Formula; Functional; Molar volume V/n [cm³/mol]; Density [g/cm^3]
system GeH₃(CN); PBE-D3; 49.2; 2.07